r2SCAN+rVV10 predicts that the reaction Ti-O + CH3OH → Ti-OCH3 + H-O of one molecule with one Ti-O bond in amorphous TiO2 (at one 1.95 Å bond picked as typical, with the attacked Ti bonded to 6 O, and the leaving O to 3 Ti at angles of 107° and 135° to the bond) (remark: this method missed its lab check on reaction energies; a learned potential made the glass; other bonds change too; the search is unsure in glasses with a metal; the attacked bond doesn't fully break) has a ΔrE relative to the infinitely separated molecule and glass, negative if exoergic of 2.47 eV.

r2SCAN+rVV10//rev-vdW-DF2 predicts that the decomposition of TaI2* to TaI* + I* over aluminum-terminated Al3Ta(110) with preadsorbed carbon (9.3 atoms/nm²) (supercell area of 1.4 nm²) (remark: this method puts whole depositions too far uphill; the surface itself rearranges; the layer rearranges into a lower form than its reference; a pose with a barely broken bond is lower; an adsorbed state may be short-lived; the layer has a lower arrangement that the search missed; the search may have missed a lower arrangement of the layer; may include a further rebuilding of the surface) has a reaction energy at infinite separation of the adsorbed species of -0.47 eV.

RPBE//rev-vdW-DF2 predicts that SiH2F2* → SiH2F* + F* on the Ni/Si-terminated NiSi(010) surface (lattice parameters b < a < c) (remark: not checked against measurements; a bond is so stretched that an adsorbate may be little more than its pieces) has a reaction energy at infinite separation of the adsorbed species of -0.37 eV.

rev-vdW-DF2 gives CHCOH(a) → CCOH(a) + H(a) on RuAl(110)-Al/Ru (remark: not checked against measurements) a reaction energy at infinite separation of the adsorbed species of 0.24 eV.